BaSrO2 (R-3m), -2.4% biaxial strain in the (11-20) plane; GGA-PBEsol; energy difference ΔE with respect to the unstrained lattice 11.49 meV per atom; mean in-plane stress σ_∥ (positive = tensile) -4.070 GPa